Relaxed structures from a DFT study of the fcc Cu(111) / 15.1 O atoms per nm² / fcc Cu(111) junction

They can include metastable forms and reference structures, such as a clean host or a free molecule. Learned potentials proposed many of the starting structures, and made any amorphous part.

One of the parted halves (Cu62O4), relaxed in r2SCAN with the first 24 atoms held:
66
Lattice="8.7589 0 0 -4.3794 7.5854 0 0 0 33" pbc="T T F"
Cu 2.937 0.003 24.063
Cu 7.316 0.003 24.063
Cu 0.747 1.267 24.063
Cu 5.127 1.267 24.063
Cu -1.442 2.531 24.063
Cu 2.937 2.531 24.063
Cu 0.747 3.796 24.063
Cu 5.127 3.796 24.063
Cu -1.442 5.06 24.063
Cu 2.937 5.06 24.063
Cu -3.632 6.324 24.063
Cu 0.747 6.324 24.063
Cu 1.477 0.003 26.128
Cu 5.857 0.003 26.128
Cu -0.713 1.267 26.128
Cu 3.667 1.267 26.128
Cu 1.477 2.531 26.128
Cu 5.857 2.531 26.128
Cu -0.712 3.796 26.128
Cu 3.667 3.796 26.128
Cu -2.902 5.06 26.128
Cu 1.477 5.06 26.128
Cu -0.713 6.324 26.128
Cu 3.667 6.324 26.128
O 0.163 5.191 15.69
Cu 1.862 4.664 15.907
Cu 0.64 6.907 15.887
O 5.413 1.031 16.368
O 3.505 4.063 16.427
Cu 4.337 2.464 16.588
O 0.755 1.246 16.747
Cu -0.05 5.054 17.663
Cu -0.022 2.567 17.826
Cu 4.413 5.038 17.842
Cu 4.353 7.515 17.825
Cu 2.239 1.229 17.888
Cu 6.58 1.28 17.88
Cu 6.539 3.783 17.932
Cu 2.151 6.303 17.928
Cu 4.339 0.075 18.006
Cu 2.261 3.699 18.036
Cu -2.193 6.29 17.961
Cu 8.007 1.274 19.903
Cu 5.828 2.518 19.94
Cu -0.722 3.812 19.863
Cu 1.438 5.037 19.942
Cu 5.811 5.055 19.946
Cu -0.704 6.323 19.927
Cu 3.651 6.315 19.893
Cu 1.46 0.012 19.955
Cu 5.853 0.003 19.975
Cu 3.632 1.296 19.956
Cu 1.446 2.522 19.978
Cu 3.663 3.79 20.005
Cu 0.003 0.008 21.985
Cu 4.392 0.002 22.016
Cu 2.19 1.265 22.022
Cu 6.576 1.267 22.015
Cu -0.008 2.532 21.994
Cu 4.399 2.524 22.017
Cu -2.177 3.804 21.994
Cu 2.192 3.796 22.025
Cu -0.007 5.057 21.997
Cu 4.388 5.07 22.017
Cu -2.178 6.321 22.005
Cu 2.202 6.312 22.006

One of the parted halves (Cu69O6), relaxed in r2SCAN with the first 24 atoms held:
75
Lattice="8.7589 0 0 -4.3794 7.5854 0 0 0 33" pbc="T T F"
Cu 2.92 0 6.5
Cu 7.299 0 6.5
Cu 0.73 1.264 6.5
Cu 5.109 1.264 6.5
Cu -1.46 2.528 6.5
Cu 2.92 2.528 6.5
Cu 0.73 3.793 6.5
Cu 5.109 3.793 6.5
Cu -1.46 5.057 6.5
Cu 2.92 5.057 6.5
Cu -3.65 6.321 6.5
Cu 0.73 6.321 6.5
Cu 1.46 0 8.564
Cu 5.839 0 8.564
Cu -0.73 1.264 8.564
Cu 3.65 1.264 8.564
Cu 1.46 2.528 8.564
Cu 5.839 2.528 8.564
Cu -0.73 3.793 8.564
Cu 3.65 3.793 8.564
Cu -2.92 5.057 8.564
Cu 1.46 5.057 8.564
Cu -0.73 6.321 8.564
Cu 3.65 6.321 8.564
Cu 0.02 0.008 10.628
Cu 4.379 0.002 10.62
Cu 2.195 1.274 10.641
Cu 6.572 1.259 10.619
Cu 0.007 2.517 10.636
Cu 4.381 2.532 10.639
Cu -2.186 3.785 10.627
Cu 2.206 3.794 10.611
Cu 0.004 5.049 10.6
Cu 4.4 5.063 10.622
Cu -2.181 6.328 10.619
Cu 2.199 6.32 10.61
Cu 0.74 6.31 12.644
Cu 2.913 0.013 12.695
Cu 5.11 1.261 12.674
Cu 2.922 2.545 12.732
Cu 7.298 2.504 12.679
Cu 0.768 3.784 12.654
Cu 5.114 3.794 12.719
Cu -1.453 5.064 12.65
Cu 2.953 5.06 12.665
Cu -3.62 6.326 12.706
Cu 2.951 7.581 12.672
Cu 0.751 1.26 12.768
Cu -0.674 3.805 14.609
Cu 5.866 0.025 14.68
Cu 1.444 5.067 14.671
Cu -0.689 6.342 14.686
Cu 3.683 6.339 14.699
Cu 3.657 1.273 14.756
Cu 7.985 1.285 14.783
Cu 1.452 2.486 14.82
Cu 5.809 2.497 14.776
Cu 3.654 3.789 14.805
Cu -2.848 4.997 14.761
Cu -2.896 7.556 14.852
O 2.726 5.186 16.159
O -3.457 6.267 16.386
Cu 4.529 0.056 16.694
Cu -1.779 3.542 16.651
O 1.227 2.627 16.804
Cu 2.641 6.872 16.918
Cu 3.077 2.397 16.98
Cu 0.534 4.365 17.013
Cu -1.743 6.036 16.982
Cu 4.811 4.573 17.076
Cu -0.245 1.656 17.252
O -0.066 5.986 17.634
Cu 5.791 1.838 17.888
O 7.185 0.711 18.021
O 4.461 3.027 18.001

One of the parted halves (Cu51O4), relaxed in r2SCAN with the first 24 atoms held:
55
Lattice="8.7589 0 0 -4.3794 7.5854 0 0 0 33" pbc="T T F"
Cu 2.937 0.003 24.063
Cu 7.316 0.003 24.063
Cu 0.747 1.267 24.063
Cu 5.127 1.267 24.063
Cu -1.442 2.531 24.063
Cu 2.937 2.531 24.063
Cu 0.747 3.796 24.063
Cu 5.127 3.796 24.063
Cu -1.442 5.06 24.063
Cu 2.937 5.06 24.063
Cu -3.632 6.324 24.063
Cu 0.747 6.324 24.063
Cu 1.477 0.003 26.128
Cu 5.857 0.003 26.128
Cu -0.713 1.267 26.128
Cu 3.667 1.267 26.128
Cu 1.477 2.531 26.128
Cu 5.857 2.531 26.128
Cu -0.712 3.796 26.128
Cu 3.667 3.796 26.128
Cu -2.902 5.06 26.128
Cu 1.477 5.06 26.128
Cu -0.713 6.324 26.128
Cu 3.667 6.324 26.128
O 1.747 5.573 16.976
Cu 2.348 4.075 17.841
Cu 2.885 6.692 17.842
Cu 0.176 5.422 17.867
O 8.661 0.001 18.639
O 2.936 2.556 18.666
O -1.436 5.13 18.675
Cu 1.424 0.017 19.913
Cu 3.685 1.25 19.89
Cu 7.978 1.3 19.884
Cu 1.424 2.557 19.905
Cu -0.711 3.765 19.89
Cu 5.84 5.035 19.921
Cu 3.729 3.815 19.968
Cu 1.474 5.088 20.001
Cu -0.734 6.418 19.983
Cu 1.462 7.576 19.953
Cu 5.856 2.502 20.057
Cu 3.678 6.271 20.059
Cu 0.005 2.54 21.937
Cu 0.014 0.014 22.04
Cu 4.384 0.019 21.977
Cu 2.196 1.263 21.972
Cu 6.596 1.255 22.019
Cu 4.383 2.526 22.035
Cu -2.171 3.81 22.019
Cu 2.189 3.788 22.017
Cu 4.407 5.035 22.002
Cu 0.008 5.063 22.02
Cu -2.192 6.344 22
Cu 2.197 6.315 22.041

One of the parted halves (Cu63O4), relaxed in r2SCAN with the first 24 atoms held:
67
Lattice="8.7589 0 0 -4.3794 7.5854 0 0 0 33" pbc="T T F"
Cu 2.92 0 6.5
Cu 7.299 0 6.5
Cu 0.73 1.264 6.5
Cu 5.109 1.264 6.5
Cu -1.46 2.528 6.5
Cu 2.92 2.528 6.5
Cu 0.73 3.793 6.5
Cu 5.109 3.793 6.5
Cu -1.46 5.057 6.5
Cu 2.92 5.057 6.5
Cu -3.65 6.321 6.5
Cu 0.73 6.321 6.5
Cu 1.46 0 8.564
Cu 5.839 0 8.564
Cu -0.73 1.264 8.564
Cu 3.65 1.264 8.564
Cu 1.46 2.528 8.564
Cu 5.839 2.528 8.564
Cu -0.73 3.793 8.564
Cu 3.65 3.793 8.564
Cu -2.92 5.057 8.564
Cu 1.46 5.057 8.564
Cu -0.73 6.321 8.564
Cu 3.65 6.321 8.564
Cu 2.202 1.256 10.595
Cu 6.586 1.265 10.627
Cu 0.008 2.536 10.612
Cu 4.401 2.527 10.61
Cu -2.17 3.798 10.642
Cu 2.196 3.792 10.606
Cu 4.379 5.048 10.617
Cu -0.007 5.073 10.64
Cu -2.182 6.311 10.628
Cu 2.188 6.332 10.63
Cu 0.016 7.582 10.64
Cu 4.375 7.575 10.61
Cu 0.732 1.248 12.623
Cu 2.959 2.505 12.632
Cu 7.313 0.026 12.734
Cu 5.135 1.258 12.678
Cu -1.414 2.508 12.702
Cu 0.736 3.825 12.655
Cu 5.14 3.808 12.68
Cu 2.899 5.066 12.67
Cu 5.111 6.293 12.661
Cu -1.433 7.576 12.669
Cu -1.483 5.07 12.791
Cu 0.75 6.303 12.759
Cu 1.505 2.502 14.55
Cu 3.671 3.763 14.619
Cu -2.902 7.578 14.605
Cu 5.869 2.553 14.67
Cu -0.722 3.788 14.721
Cu 3.631 6.323 14.669
Cu 5.907 0.021 14.799
Cu 3.64 1.322 14.773
Cu -0.755 6.273 14.834
Cu -0.7 1.3 14.9
Cu 1.46 5.004 14.886
Cu 5.819 5.053 14.979
O 4.385 0.032 15.884
Cu 0.758 2.922 16.735
Cu 3.376 4.907 16.733
Cu -4.035 7.265 16.731
O -0.203 1.398 16.786
O 1.619 4.504 16.767
O 5.098 5.487 16.753

One of the parted halves (Cu57O6), relaxed in r2SCAN with the first 24 atoms held:
63
Lattice="8.7589 0 0 -4.3794 7.5854 0 0 0 33" pbc="T T F"
Cu 2.937 0.003 24.063
Cu 7.316 0.003 24.063
Cu 0.747 1.267 24.063
Cu 5.127 1.267 24.063
Cu -1.442 2.531 24.063
Cu 2.937 2.531 24.063
Cu 0.747 3.796 24.063
Cu 5.127 3.796 24.063
Cu -1.442 5.06 24.063
Cu 2.937 5.06 24.063
Cu -3.632 6.324 24.063
Cu 0.747 6.324 24.063
Cu 1.477 0.003 26.128
Cu 5.857 0.003 26.128
Cu -0.713 1.267 26.128
Cu 3.667 1.267 26.128
Cu 1.477 2.531 26.128
Cu 5.857 2.531 26.128
Cu -0.712 3.796 26.128
Cu 3.667 3.796 26.128
Cu -2.902 5.06 26.128
Cu 1.477 5.06 26.128
Cu -0.713 6.324 26.128
Cu 3.667 6.324 26.128
O -1.209 5.474 16.685
O 4.631 2.954 16.88
O 4.418 6.493 17.299
Cu 0.169 6.351 17.425
Cu 4.692 4.663 17.47
Cu 2.995 2.59 17.557
Cu 5.241 1.438 17.658
Cu -1.51 3.967 17.655
Cu 0.49 0.603 17.781
O 1.231 2.267 17.852
Cu 0.915 4.129 17.934
O 1.571 7.385 17.935
Cu 2.678 5.813 17.983
Cu -2.311 6.387 17.96
O 7.186 2.436 18.676
Cu 3.647 1.261 19.847
Cu 3.608 3.858 19.812
Cu 1.479 2.505 19.899
Cu 5.83 5.043 19.949
Cu -0.763 6.314 19.928
Cu 1.449 7.554 19.921
Cu 8.048 1.221 19.969
Cu 5.74 2.552 19.974
Cu -0.7 3.822 19.987
Cu -2.904 7.577 20.02
Cu 1.463 5.081 20.056
Cu 3.709 6.333 20.086
Cu 0.007 0.03 22.041
Cu 4.384 0.01 21.967
Cu 2.209 1.281 21.992
Cu 6.564 1.262 21.997
Cu 0.019 2.533 22.005
Cu 4.365 2.535 21.956
Cu 2.196 3.78 21.996
Cu 6.571 3.783 22.02
Cu 4.385 5.026 22.018
Cu -0.008 5.061 22.02
Cu -2.187 6.312 22.016
Cu 2.19 6.345 22.036

One of the parted halves (Cu62O5), relaxed in r2SCAN with the first 24 atoms held:
67
Lattice="8.7589 0 0 -4.3794 7.5854 0 0 0 33" pbc="T T F"
Cu 2.92 0 6.5
Cu 7.299 0 6.5
Cu 0.73 1.264 6.5
Cu 5.109 1.264 6.5
Cu -1.46 2.528 6.5
Cu 2.92 2.528 6.5
Cu 0.73 3.793 6.5
Cu 5.109 3.793 6.5
Cu -1.46 5.057 6.5
Cu 2.92 5.057 6.5
Cu -3.65 6.321 6.5
Cu 0.73 6.321 6.5
Cu 1.46 0 8.564
Cu 5.839 0 8.564
Cu -0.73 1.264 8.564
Cu 3.65 1.264 8.564
Cu 1.46 2.528 8.564
Cu 5.839 2.528 8.564
Cu -0.73 3.793 8.564
Cu 3.65 3.793 8.564
Cu -2.92 5.057 8.564
Cu 1.46 5.057 8.564
Cu -0.73 6.321 8.564
Cu 3.65 6.321 8.564
Cu 0.01 0 10.603
Cu 2.199 1.267 10.606
Cu 6.584 1.255 10.623
Cu 0.011 2.528 10.605
Cu 4.398 2.528 10.636
Cu -2.184 3.801 10.627
Cu 2.186 3.789 10.626
Cu 0.009 5.062 10.626
Cu 4.388 5.054 10.622
Cu -2.169 6.334 10.622
Cu 2.189 6.317 10.622
Cu 0.017 7.583 10.618
Cu -1.462 2.547 12.644
Cu 2.949 0.029 12.676
Cu 0.748 1.264 12.654
Cu 5.166 1.267 12.698
Cu 2.955 2.546 12.671
Cu 0.719 3.792 12.697
Cu 5.121 3.795 12.723
Cu 2.942 5.032 12.658
Cu -1.469 5.071 12.679
Cu -3.613 6.304 12.663
Cu 0.742 6.318 12.726
Cu 2.954 7.543 12.679
Cu -0.714 1.318 14.605
Cu 3.699 1.283 14.659
Cu 1.465 2.486 14.694
Cu -0.729 3.838 14.7
Cu 1.441 4.99 14.749
Cu 3.826 6.103 14.696
Cu -0.752 6.355 14.724
Cu -2.936 7.549 14.691
Cu 1.488 7.527 14.763
O 2.794 5.219 16.02
O 6.858 0.923 16.087
O -1.887 3.946 16.126
Cu 3.259 3.497 16.155
Cu 5.66 2.579 16.273
Cu -2.531 5.589 16.438
O 3.94 1.84 16.537
Cu 8.417 0.147 16.69
Cu 2.569 0.656 16.825
O -3.129 7.09 17.287

One of the parted halves (Cu58O5), relaxed in r2SCAN with the first 24 atoms held:
63
Lattice="8.7589 0 0 -4.3794 7.5854 0 0 0 33" pbc="T T F"
Cu 2.937 0.003 24.063
Cu 7.316 0.003 24.063
Cu 0.747 1.267 24.063
Cu 5.127 1.267 24.063
Cu -1.442 2.531 24.063
Cu 2.937 2.531 24.063
Cu 0.747 3.796 24.063
Cu 5.127 3.796 24.063
Cu -1.442 5.06 24.063
Cu 2.937 5.06 24.063
Cu -3.632 6.324 24.063
Cu 0.747 6.324 24.063
Cu 1.477 0.003 26.128
Cu 5.857 0.003 26.128
Cu -0.713 1.267 26.128
Cu 3.667 1.267 26.128
Cu 1.477 2.531 26.128
Cu 5.857 2.531 26.128
Cu -0.712 3.796 26.128
Cu 3.667 3.796 26.128
Cu -2.902 5.06 26.128
Cu 1.477 5.06 26.128
Cu -0.713 6.324 26.128
Cu 3.667 6.324 26.128
O 1.557 2.47 16.666
O 3.408 7.493 16.727
Cu 0.272 1.245 16.846
Cu 6.327 0.986 16.997
O 4.618 1.66 16.971
O 0.405 5.837 17.119
Cu 0.905 4.062 17.186
Cu 5.158 3.271 17.615
Cu 4.551 6.378 17.62
Cu -1.244 5.327 17.735
O 5.713 4.999 17.867
Cu 4.218 0.006 18.028
Cu 2.839 2.103 17.983
Cu 2.109 6.248 18.011
Cu -1.143 2.771 18.058
Cu 1.476 0.044 19.83
Cu 8.03 1.253 19.932
Cu 1.406 2.535 19.902
Cu 5.87 2.517 19.936
Cu 3.618 3.748 19.869
Cu 5.812 5.066 19.903
Cu 5.839 0.003 19.983
Cu 1.474 5.034 19.983
Cu -0.731 6.339 20.023
Cu 3.631 6.327 19.959
Cu 3.661 1.26 20.056
Cu -0.708 3.86 20.061
Cu 0.019 0 21.976
Cu 4.391 0.006 22.048
Cu 2.174 1.259 22.007
Cu 6.577 1.274 22.01
Cu 0.011 2.528 22.014
Cu 4.396 2.545 22.011
Cu 2.201 3.778 21.994
Cu 6.555 3.814 22.013
Cu 4.382 5.046 21.975
Cu 0.018 5.071 22.048
Cu -2.206 6.32 21.983
Cu 2.21 6.323 22.02

One of the parted halves (Cu60O3), relaxed in r2SCAN with the first 24 atoms held:
63
Lattice="8.7589 0 0 -4.3794 7.5854 0 0 0 33" pbc="T T F"
Cu 2.92 0 6.5
Cu 7.299 0 6.5
Cu 0.73 1.264 6.5
Cu 5.109 1.264 6.5
Cu -1.46 2.528 6.5
Cu 2.92 2.528 6.5
Cu 0.73 3.793 6.5
Cu 5.109 3.793 6.5
Cu -1.46 5.057 6.5
Cu 2.92 5.057 6.5
Cu -3.65 6.321 6.5
Cu 0.73 6.321 6.5
Cu 1.46 0 8.564
Cu 5.839 0 8.564
Cu -0.73 1.264 8.564
Cu 3.65 1.264 8.564
Cu 1.46 2.528 8.564
Cu 5.839 2.528 8.564
Cu -0.73 3.793 8.564
Cu 3.65 3.793 8.564
Cu -2.92 5.057 8.564
Cu 1.46 5.057 8.564
Cu -0.73 6.321 8.564
Cu 3.65 6.321 8.564
Cu 4.392 0.008 10.623
Cu 2.198 1.264 10.616
Cu 6.568 1.265 10.623
Cu 0.013 2.536 10.623
Cu 4.393 2.522 10.623
Cu -2.181 3.793 10.616
Cu 2.189 3.793 10.623
Cu 0.013 5.05 10.623
Cu 4.392 5.064 10.623
Cu -2.19 6.321 10.623
Cu 2.198 6.321 10.616
Cu -4.366 7.578 10.623
Cu 2.93 0.007 12.657
Cu 0.754 1.265 12.658
Cu 5.126 1.264 12.749
Cu -1.449 2.535 12.657
Cu 2.93 2.522 12.656
Cu 0.746 3.793 12.75
Cu 5.133 3.793 12.658
Cu -1.449 5.05 12.657
Cu 2.93 5.063 12.657
Cu -3.633 6.321 12.748
Cu 0.754 6.322 12.658
Cu 2.93 7.579 12.657
Cu -0.718 1.265 14.614
Cu 3.662 3.793 14.613
Cu -0.718 6.321 14.613
Cu 5.827 0.047 14.797
Cu 3.716 1.264 14.79
Cu 5.826 2.482 14.796
Cu 1.447 2.575 14.796
Cu -0.664 3.793 14.792
Cu 1.447 5.01 14.796
Cu -2.932 5.104 14.795
Cu 3.716 6.321 14.79
Cu -2.932 7.539 14.795
O 2.204 1.264 15.869
O -2.175 3.793 15.87
O 2.205 6.321 15.869

One of the parted halves (Cu60O7), relaxed in r2SCAN with the first 24 atoms held:
67
Lattice="8.7589 0 0 -4.3794 7.5854 0 0 0 33" pbc="T T F"
Cu 2.937 0.003 24.063
Cu 7.316 0.003 24.063
Cu 0.747 1.267 24.063
Cu 5.127 1.267 24.063
Cu -1.442 2.531 24.063
Cu 2.937 2.531 24.063
Cu 0.747 3.796 24.063
Cu 5.127 3.796 24.063
Cu -1.442 5.06 24.063
Cu 2.937 5.06 24.063
Cu -3.632 6.324 24.063
Cu 0.747 6.324 24.063
Cu 1.477 0.003 26.128
Cu 5.857 0.003 26.128
Cu -0.713 1.267 26.128
Cu 3.667 1.267 26.128
Cu 1.477 2.531 26.128
Cu 5.857 2.531 26.128
Cu -0.712 3.796 26.128
Cu 3.667 3.796 26.128
Cu -2.902 5.06 26.128
Cu 1.477 5.06 26.128
Cu -0.713 6.324 26.128
Cu 3.667 6.324 26.128
O 4.998 6.043 15.207
Cu -2.609 4.839 15.941
Cu 3.43 5.613 16.016
Cu -3.07 7.552 15.952
O -1.462 3.492 16.295
O 1.992 1.557 16.44
Cu 0.145 4.259 16.508
O 1.719 5.246 16.587
Cu 3.46 2.01 17.447
Cu 7.029 2.133 17.507
Cu 0.786 6.406 17.734
Cu 0.739 1.942 17.782
Cu -2.216 6.37 17.945
Cu 4.214 7.099 17.912
Cu 2.218 4.07 18.037
Cu 4.739 4.611 17.968
O 5.066 2.683 18.051
O 6.899 0.415 18.254
O -0.616 7.459 18.331
Cu -0.715 1.329 19.81
Cu -0.699 3.789 19.812
Cu 1.374 0.038 19.941
Cu 5.91 0.004 19.949
Cu 3.634 1.234 19.918
Cu 5.8 2.604 19.891
Cu 1.491 2.568 19.968
Cu 3.605 3.771 20.033
Cu -2.87 5.111 20.025
Cu 1.432 5.086 20.035
Cu 3.671 6.194 20.033
Cu -0.7 6.303 19.978
Cu -0.009 0.017 21.999
Cu 4.412 0.006 21.99
Cu 2.207 1.263 21.996
Cu 6.581 1.287 21.957
Cu 0 2.519 21.965
Cu 4.392 2.505 21.995
Cu -2.175 3.776 21.972
Cu -0.029 5.048 22.007
Cu -2.178 6.347 22.03
Cu 2.194 6.337 22.035
Cu 2.189 3.799 22.05
Cu 4.4 5.042 22.063

One of the parted halves (Cu62O5), relaxed in r2SCAN with the first 24 atoms held:
67
Lattice="8.7589 0 0 -4.3794 7.5854 0 0 0 33" pbc="T T F"
Cu 2.92 0 6.5
Cu 7.299 0 6.5
Cu 0.73 1.264 6.5
Cu 5.109 1.264 6.5
Cu -1.46 2.528 6.5
Cu 2.92 2.528 6.5
Cu 0.73 3.793 6.5
Cu 5.109 3.793 6.5
Cu -1.46 5.057 6.5
Cu 2.92 5.057 6.5
Cu -3.65 6.321 6.5
Cu 0.73 6.321 6.5
Cu 1.46 0 8.564
Cu 5.839 0 8.564
Cu -0.73 1.264 8.564
Cu 3.65 1.264 8.564
Cu 1.46 2.528 8.564
Cu 5.839 2.528 8.564
Cu -0.73 3.793 8.564
Cu 3.65 3.793 8.564
Cu -2.92 5.057 8.564
Cu 1.46 5.057 8.564
Cu -0.73 6.321 8.564
Cu 3.65 6.321 8.564
Cu 0.007 0.003 10.625
Cu 2.199 1.272 10.62
Cu 6.577 1.259 10.624
Cu 0.011 2.531 10.625
Cu 4.386 2.53 10.623
Cu -2.18 3.782 10.611
Cu 2.209 3.798 10.62
Cu 0.006 5.056 10.611
Cu 4.383 5.056 10.633
Cu -2.188 6.315 10.614
Cu 2.207 6.322 10.637
Cu 0.009 7.584 10.61
Cu 0.746 6.331 12.648
Cu 7.321 0.023 12.725
Cu 0.762 1.249 12.678
Cu 5.112 1.25 12.669
Cu -1.427 2.524 12.683
Cu 2.95 2.529 12.7
Cu 0.76 3.82 12.662
Cu 5.126 3.795 12.671
Cu -1.456 5.039 12.667
Cu 2.942 5.041 12.74
Cu -3.639 6.337 12.675
Cu -1.476 7.579 12.666
Cu 1.52 2.604 14.637
Cu -0.75 6.282 14.628
Cu 3.542 1.162 14.736
Cu 5.909 2.513 14.683
Cu -0.739 3.817 14.748
Cu -2.842 5.06 14.691
Cu 3.666 6.414 14.732
Cu 5.874 0.051 14.764
Cu -0.686 1.233 14.775
Cu 1.476 5.094 14.768
Cu 3.623 3.784 14.897
O 4.482 2.337 15.844
O 0.094 2.554 15.952
O 4.479 5.251 15.963
O 0.746 6.387 16.023
Cu 1.199 1.366 16.776
Cu -3.213 6.461 16.774
Cu -0.696 7.172 16.843
O 2.166 0.12 17.65

One of the parted halves (Cu58O5), relaxed in r2SCAN with the first 24 atoms held:
63
Lattice="8.7589 0 0 -4.3794 7.5854 0 0 0 33" pbc="T T F"
Cu 2.937 0.003 24.063
Cu 7.316 0.003 24.063
Cu 0.747 1.267 24.063
Cu 5.127 1.267 24.063
Cu -1.442 2.531 24.063
Cu 2.937 2.531 24.063
Cu 0.747 3.796 24.063
Cu 5.127 3.796 24.063
Cu -1.442 5.06 24.063
Cu 2.937 5.06 24.063
Cu -3.632 6.324 24.063
Cu 0.747 6.324 24.063
Cu 1.477 0.003 26.128
Cu 5.857 0.003 26.128
Cu -0.713 1.267 26.128
Cu 3.667 1.267 26.128
Cu 1.477 2.531 26.128
Cu 5.857 2.531 26.128
Cu -0.712 3.796 26.128
Cu 3.667 3.796 26.128
Cu -2.902 5.06 26.128
Cu 1.477 5.06 26.128
Cu -0.713 6.324 26.128
Cu 3.667 6.324 26.128
O -1.596 3.077 16.687
O 2.791 7.041 16.692
Cu 6.949 1.266 16.844
O 1.316 1.266 17.026
Cu 5.509 3.438 17.386
Cu 1.136 6.675 17.392
Cu -1.093 4.618 17.526
Cu 3.292 5.497 17.527
Cu 2.555 0.036 17.61
Cu 2.555 2.493 17.606
O 3.796 3.803 17.873
O -0.581 6.31 17.868
Cu 0.079 2.534 18.013
Cu -4.3 7.583 18.013
Cu 4.818 1.264 18.102
Cu 5.854 2.524 19.949
Cu 3.665 3.794 19.918
Cu -2.901 5.058 19.909
Cu 1.479 5.062 19.911
Cu -0.715 6.326 19.913
Cu 5.854 0.01 19.951
Cu 8.02 1.267 19.989
Cu 1.444 2.547 20.002
Cu -0.728 3.791 19.953
Cu 3.652 6.328 19.955
Cu -2.936 7.573 20.002
Cu 3.571 1.267 20.065
Cu 6.567 1.267 22.022
Cu -0.003 2.541 22.029
Cu 4.385 2.546 22.014
Cu -2.183 3.8 21.992
Cu 2.214 3.805 21.992
Cu 0.016 5.067 21.986
Cu 4.396 5.053 21.987
Cu -2.165 6.315 21.992
Cu 2.196 6.32 21.993
Cu 0.005 7.573 22.014
Cu 4.377 7.579 22.03
Cu 2.177 1.268 22.05

One of the parted halves (Cu62O4), relaxed in r2SCAN with the first 24 atoms held:
66
Lattice="8.7589 0 0 -4.3794 7.5854 0 0 0 33" pbc="T T F"
Cu 2.92 0 6.5
Cu 7.299 0 6.5
Cu 0.73 1.264 6.5
Cu 5.109 1.264 6.5
Cu -1.46 2.528 6.5
Cu 2.92 2.528 6.5
Cu 0.73 3.793 6.5
Cu 5.109 3.793 6.5
Cu -1.46 5.057 6.5
Cu 2.92 5.057 6.5
Cu -3.65 6.321 6.5
Cu 0.73 6.321 6.5
Cu 1.46 0 8.564
Cu 5.839 0 8.564
Cu -0.73 1.264 8.564
Cu 3.65 1.264 8.564
Cu 1.46 2.528 8.564
Cu 5.839 2.528 8.564
Cu -0.73 3.793 8.564
Cu 3.65 3.793 8.564
Cu -2.92 5.057 8.564
Cu 1.46 5.057 8.564
Cu -0.73 6.321 8.564
Cu 3.65 6.321 8.564
Cu 0.005 0.003 10.629
Cu 2.199 1.274 10.629
Cu 6.577 1.256 10.627
Cu 0.013 2.53 10.627
Cu 4.383 2.525 10.62
Cu -2.178 3.783 10.606
Cu 2.209 3.796 10.622
Cu 0.006 5.051 10.609
Cu 4.386 5.06 10.626
Cu -2.188 6.314 10.614
Cu 2.206 6.326 10.631
Cu 0.007 7.583 10.609
Cu 5.122 3.798 12.643
Cu 0.746 6.322 12.643
Cu 7.321 0.012 12.747
Cu 5.103 1.235 12.671
Cu 0.759 1.253 12.693
Cu -1.423 2.522 12.668
Cu 2.953 2.531 12.716
Cu 0.762 3.812 12.677
Cu -1.454 5.035 12.671
Cu 2.939 5.063 12.714
Cu -3.632 6.342 12.687
Cu -1.473 7.578 12.66
Cu 5.825 2.494 14.617
Cu -0.756 6.282 14.617
Cu 3.601 1.236 14.749
Cu 1.557 2.608 14.68
Cu -2.839 4.998 14.69
Cu 5.844 0.062 14.789
Cu 8.024 1.237 14.778
Cu -0.736 3.795 14.758
Cu 3.677 3.757 14.795
Cu 1.478 5.105 14.757
Cu 3.686 6.401 14.762
O 0.098 2.519 15.959
O 4.449 5.108 15.966
O 0.761 6.39 16.054
Cu 1.203 1.298 16.741
Cu -3.246 6.348 16.775
Cu -0.699 7.173 16.812
O 2.138 0.033 17.617

One of the parted halves (Cu58O6), relaxed in r2SCAN with the first 24 atoms held:
64
Lattice="8.7589 0 0 -4.3794 7.5854 0 0 0 33" pbc="T T F"
Cu 2.937 0.003 24.063
Cu 7.316 0.003 24.063
Cu 0.747 1.267 24.063
Cu 5.127 1.267 24.063
Cu -1.442 2.531 24.063
Cu 2.937 2.531 24.063
Cu 0.747 3.796 24.063
Cu 5.127 3.796 24.063
Cu -1.442 5.06 24.063
Cu 2.937 5.06 24.063
Cu -3.632 6.324 24.063
Cu 0.747 6.324 24.063
Cu 1.477 0.003 26.128
Cu 5.857 0.003 26.128
Cu -0.713 1.267 26.128
Cu 3.667 1.267 26.128
Cu 1.477 2.531 26.128
Cu 5.857 2.531 26.128
Cu -0.712 3.796 26.128
Cu 3.667 3.796 26.128
Cu -2.902 5.06 26.128
Cu 1.477 5.06 26.128
Cu -0.713 6.324 26.128
Cu 3.667 6.324 26.128
O 6.973 3.013 16.523
O 2.701 6.98 16.684
Cu 6.857 1.205 16.772
O 1.312 1.135 16.953
Cu 5.362 3.376 17.296
Cu -1.265 4.568 17.333
Cu 1.044 6.599 17.373
Cu 2.567 2.376 17.512
Cu 3.241 5.458 17.531
Cu -1.852 7.5 17.559
Cu -0.04 2.411 17.797
O 3.702 3.755 17.917
O -0.652 6.174 17.893
Cu -4.335 7.545 17.981
Cu 4.763 1.197 18.077
O 0.833 3.851 18.754
Cu 5.846 2.51 19.917
Cu -0.785 3.779 19.916
Cu 3.695 3.788 19.937
Cu -2.912 5.06 19.91
Cu 1.537 5.163 19.942
Cu -0.73 6.343 19.918
Cu 5.85 0.03 19.951
Cu 8.008 1.245 19.965
Cu 1.475 2.472 20.003
Cu 3.674 6.337 19.962
Cu -2.936 7.565 19.985
Cu 3.591 1.254 20.079
Cu 0.002 0.003 22.028
Cu 2.171 1.268 22.043
Cu 6.57 1.275 22.019
Cu -0.006 2.538 22.02
Cu 4.385 2.545 22.021
Cu -2.176 3.794 21.966
Cu 2.21 3.803 22
Cu 0.013 5.061 21.984
Cu 4.392 5.052 21.994
Cu -2.168 6.313 21.995
Cu 2.199 6.325 22.001
Cu 0.008 7.566 22.022
